DFT results

crystal, system, theory, remark, result
amorphous In-Ga-Zn oxide (In:Ga:Zn = 5:1:6), "In atom (bonded to 5 O; 3.23 Å from the defect) at interstitial H (charge -1; as a hydroxyl; nearest metals Zn at 2.4 Å, Ga at 2.5 Å, Zn at 2.6 Å, In at 2.8 Å and In at 3.0 Å)", r²SCAN, "such values missed their lab check, which had only other elements; a learned potential made the glass; it may ionize in a larger cell; metals trap two of the electrons, and in HSE06 such forms are almost never as stable as charge +1", QCC C_Q for In-115 -135 MHz; quadrupole asymmetry parameter η 0.46
a-InGaZnO4 at a low density of 5.53 g/cm³, "In atom (bonded to 6 O; 2.53 Å from the defect) at interstitial H (charge -1; as H on metal; nearest metals Ga at 1.6 Å, In at 2.5 Å, In at 2.5 Å, Zn at 2.6 Å and Ga at 2.6 Å)", r²SCAN, "such values missed their lab check, which had only other elements; a learned potential made the glass; usually not the lowest form at this charge", QCC C_Q for In-115 140 MHz; quadrupole asymmetry parameter η 0.73
amorphous In-Ga-Zn oxide (In:Ga:Zn = 4:1:1), "In atom (with a share of the trapped electrons; neighbours O at 2.07, 2.10, 2.30 and 2.43 Å; nearest metal Ga at 2.80 Å; 1.67 Å from the defect) at an O vacancy (charge 0; the missing O was bonded to 1 In, 1 Ga and 2 Zn; nearest metals Ga at 1.6 Å, In at 1.7 Å, Zn at 2.4 Å, Zn at 2.5 Å and Zn at 3.5 Å)", HSE06 on r2SCAN geometries, "such values missed their lab check, which had only other elements; a learned potential made the glass", QCC C_Q for In-115 296 MHz; quadrupole asymmetry parameter η 0.35
amorphous In-Ga-Zn oxide (In:Ga:Zn = 1:1:2), "In atom (bonded to 5 O; 3.76 Å from the defect) at an O vacancy holding one H (charge +1; as H on metal; the missing O was bonded to 1 In and 2 Zn; nearest metals Zn at 1.8 Å, In at 2.0 Å, Zn at 2.8 Å, Zn at 2.9 Å and Zn at 3.0 Å)", r²SCAN, "such values missed their lab check, which had only other elements; a learned potential made the glass", QCC C_Q for In-115 285 MHz; quadrupole asymmetry parameter η 0.45
a-InGaZnO (In:Ga:Zn = 1:3:6), "In atom (bonded to 6 O; to 5 O without the defect; 3.90 Å from the defect) at an O vacancy holding one H (charge +1; as H on metal; the missing O was bonded to 1 Ga and 3 Zn; nearest metals Zn at 1.7 Å, Zn at 1.9 Å, Zn at 2.2 Å, Ga at 2.9 Å and Zn at 2.9 Å)", r²SCAN, "such values missed their lab check, which had only other elements; a learned potential made the glass", QCC C_Q for In-115 206 MHz; quadrupole asymmetry parameter η 0.17
amorphous In-Ga-Zn oxide (In:Ga:Zn = 3:1:2), "In atom (bonded to 5 O; 2.65 Å from the defect) at an O vacancy (charge +2; the missing O was bonded to 3 In and 1 Zn; nearest metals Zn at 1.9 Å, In at 1.9 Å, In at 2.6 Å, In at 2.9 Å and In at 3.0 Å)", LAK on r2SCAN geometries, "such values missed their lab check, which had only other elements; a learned potential made the glass", QCC C_Q for In-115 368 MHz
a-InGaZnO (In:Ga:Zn = 2:1:3), "In atom (bonded to 6 O at 2.08 to 2.43 Å), quenched sample no. 1, free of defects", LAK on r2SCAN geometries, "such values missed their lab check, which had only other elements; a learned potential made the glass", QCC C_Q for In-115 -214 MHz
a-InGaO (In:Ga = 1:1), "In atom (bonded to 6 O; 3.39 Å from the defect) at interstitial H (charge +1; as a hydroxyl; nearest metals In at 2.7 Å, In at 2.7 Å, In at 2.7 Å, Ga at 3.0 Å and In at 3.3 Å)", HSE06 on r2SCAN geometries, "such values missed their lab check, which had only other elements; a learned potential made the glass", QCC C_Q for In-115 224 MHz
a-InGaO (In:Ga = 3:1), "In atom (bonded to 5 O; 3.19 Å from the defect) at interstitial H (charge +1; as a hydroxyl; nearest metals In at 2.7 Å, In at 2.8 Å, In at 2.8 Å, Ga at 3.0 Å and In at 3.2 Å)", HSE06 on r2SCAN geometries, "such values missed their lab check, which had only other elements; a learned potential made the glass; includes a lasting rearrangement of the glass", QCC C_Q for In-115 160 MHz
amorphous In-Ga-Zn oxide (In:Ga:Zn = 10:1:1), "In atom (bonded to 5 O at 2.01 to 2.23 Å), defect-free, quenched sample 3", r²SCAN, "such values missed their lab check, which had only other elements; a learned potential made the glass; the sign means little, as η is near 1", QCC C_Q for In-115 161 MHz; quadrupole asymmetry parameter η 0.96
a-InGaZnO (In:Ga:Zn = 3:1:1), "In atom (bonded to 5 O; 3.19 Å from the defect) at interstitial H (charge -1; as H on metal; nearest metals Ga at 1.6 Å, Ga at 2.1 Å, Ga at 3.1 Å, In at 3.2 Å and In at 3.2 Å)", r²SCAN, "such values missed their lab check, which had only other elements; a learned potential made the glass; usually not the lowest form at this charge", QCC C_Q for In-115 311 MHz; quadrupole asymmetry parameter η 0.19
a-InGaZnO (In:Ga:Zn = 1:1:4), "In atom (bonded to 5 O at 2.10 to 2.26 Å), quenched sample no. 4, free of defects", HSE06 on r2SCAN geometries, "such values missed their lab check, which had only other elements; a learned potential made the glass", QCC C_Q for In-115 -188 MHz
a-InZnO (In:Zn = 2:1), "In atom (bonded to 5 O; 2.83 Å from the defect) at interstitial H (charge -1; as H on metal; nearest metals Zn at 1.7 Å, In at 2.0 Å, Zn at 2.7 Å, In at 2.8 Å and In at 3.2 Å)", HSE06 on r2SCAN geometries, "such values missed their lab check, which had only other elements; a learned potential made the glass; usually not the lowest form at this charge; the sign means little, as η is near 1", QCC C_Q for In-115 158 MHz
a-InGaZnO (In:Ga:Zn = 4:2:3), "In atom (bonded to 6 O at 2.05 to 2.51 Å), quenched sample no. 2, free of defects", r2SCAN with semicore states, "such values missed their lab check, which had only other elements; a learned potential made the glass", QCC C_Q for In-115 347 MHz
a-InZnO (In:Zn = 1:1), "In atom (with a share of the trapped electrons; neighbours O at 2.12, 2.15, 2.20 and 2.33 Å; nearest metal In at 2.95 Å; 5.94 Å from the defect) at interstitial H (charge -1; as a hydroxyl; nearest metals Zn at 2.2 Å, Zn at 2.4 Å, In at 2.6 Å, In at 2.6 Å and In at 2.7 Å)", r²SCAN, "such values missed their lab check, which had only other elements; a learned potential made the glass; metals trap two of the electrons, and in HSE06 such forms are almost never as stable as charge +1; includes a lasting rearrangement of the glass", QCC C_Q for In-115 -98 MHz; quadrupole asymmetry parameter η 0.51
a-InGaZnO (In:Ga:Zn = 5:1:3), "In atom (bonded to 6 O; 2.70 Å from the defect) at interstitial H (charge +1; as a hydroxyl; nearest metals Zn at 2.3 Å, In at 2.6 Å, In at 2.7 Å, In at 2.7 Å and Zn at 3.0 Å)", LAK on r2SCAN geometries, "such values missed their lab check, which had only other elements; a learned potential made the glass", QCC C_Q for In-115 -108 MHz
a-InGaZnO (In:Ga:Zn = 1:3:2), "In atom (bonded to 5 O at 2.05 to 2.32 Å), quenched sample no. 5, free of defects", r2SCAN with semicore states, "such values missed their lab check, which had only other elements; a learned potential made the glass", QCC C_Q for In-115 269 MHz
a-InZnO (In:Zn = 5:1), "In atom (bonded to 5 O at 2.10 to 2.29 Å), quenched sample no. 2, free of defects", HSE06 on r2SCAN geometries, "such values missed their lab check, which had only other elements; a learned potential made the glass", QCC C_Q for In-115 -156 MHz
amorphous In2O3, "In atom (bonded to 6 O; 2.57 Å from the defect) at interstitial H (charge +1; as a hydroxyl; nearest metals In at 2.5 Å, In at 2.6 Å, In at 2.9 Å, In at 3.1 Å and In at 3.3 Å)", r²SCAN, "such values missed their lab check, which had only other elements; a learned potential made the glass; the structure isn't a minimum in HSE06", QCC C_Q for In-115 -205 MHz; quadrupole asymmetry parameter η 0.10
amorphous In-Ga-Zn oxide (In:Ga:Zn = 2:2:1), "In atom (bonded to 6 O; to 5 O without the defect; 3.72 Å from the defect) at interstitial H (charge -1; as H on metal; nearest metals Ga at 1.6 Å, In at 2.7 Å, Zn at 2.8 Å, In at 3.1 Å and Ga at 3.5 Å)", LAK on r2SCAN geometries, "such values missed their lab check, which had only other elements; a learned potential made the glass; usually not the lowest form at this charge; includes a lasting rearrangement of the glass; the sign means little, as η is near 1", QCC C_Q for In-115 -158 MHz
a-InZnO (In:Zn = 1:2), "In atom (with a share of the trapped electrons; neighbours O at 2.09, 2.10, 2.17, 2.21 and 2.63 Å; nearest metal In at 2.96 Å; 2.31 Å from the defect) at an O vacancy holding one H (charge -1; as H on metal; the missing O was bonded to 4 In; nearest metals In at 1.9 Å, In at 2.2 Å, In at 2.3 Å, In at 2.7 Å and Zn at 2.9 Å)", HSE06 on r2SCAN geometries, "such values missed their lab check, which had only other elements; a learned potential made the glass; it may ionize in a larger cell; metals trap two of the electrons, and in HSE06 such forms are almost never as stable as charge +1; the sign means little, as η is near 1", QCC C_Q for In-115 -279 MHz; quadrupole asymmetry parameter η 0.88
amorphous In-Ga-Zn oxide (In:Ga:Zn = 2:1:2), "In atom (bonded to 6 O; 3.94 Å from the defect) at an O vacancy holding one H (charge +1; as H on metal; the missing O was bonded to 2 Ga and 1 Zn; nearest metals Ga at 1.8 Å, Zn at 2.1 Å, Ga at 2.3 Å, Zn at 2.9 Å and In at 3.2 Å)", LAK on r2SCAN geometries, "such values missed their lab check, which had only other elements; a learned potential made the glass; the sign means little, as η is near 1", QCC C_Q for In-115 -200 MHz
amorphous In-Ga-Zn oxide (In:Ga:Zn = 3:2:1), "In atom (with a share of the trapped electrons; neighbours O at 2.27, 2.28, 2.51 and 2.64 Å; nearest metal In at 2.96 Å; 1.62 Å from the defect) at an O vacancy (charge 0; the missing O was bonded to 2 In and 1 Zn; nearest metals In at 1.6 Å, In at 2.3 Å, Ga at 2.8 Å, Zn at 2.9 Å and Ga at 3.4 Å)", r²SCAN, "such values missed their lab check, which had only other elements; a learned potential made the glass", QCC C_Q for In-115 237 MHz; quadrupole asymmetry parameter η 0.43
a-InGaZnO (In:Ga:Zn = 2:3:1), "In atom (with a share of the trapped electrons; neighbours O at 2.16, 2.17, 2.23 and 2.27 Å; nearest metal Ga at 2.75 Å; 1.75 Å from the defect) at an O vacancy (charge 0; the missing O was bonded to 2 In, 1 Ga and 1 Zn; nearest metals Ga at 1.6 Å, In at 1.7 Å, Zn at 2.1 Å, In at 2.5 Å and In at 3.5 Å)", r²SCAN, "such values missed their lab check, which had only other elements; a learned potential made the glass", QCC C_Q for In-115 255 MHz; quadrupole asymmetry parameter η 0.31